DFT results

* HgZn2SeTe2 in Imm2: PET-OMAD-S+D3(BJ) (machine-learned potential) modulus of rigidity (Hill average) 19.43 GPa, E_VRH 52.09 GPa, Poisson's ratio (Hill) 0.341, polycrystalline P-wave velocity 3.437 km/s, S-wave velocity of the polycrystalline material 1.689 km/s, Θ_D (elastic) 188.1 K
* ZrTi₂Se₆ in P3̄m1, #164, [11̄00] axis strained uniaxially by -2.4%: r2SCAN+D3(BJ) mean lateral strain ε_lat 0.555 %
* LaZrGe in P4/nmm: PET-OMat-S (machine-learned potential) lowest zone-center optical phonon frequency (negative if imaginary) 70.19 cm^-1
* Cu3Au-type Pt₃Cd, lattice fixed to that of Pt₃Ag: DFT-LDA density of states N(E) averaged over approximately E_F ± 0.2 eV 0.967 states/eV per atom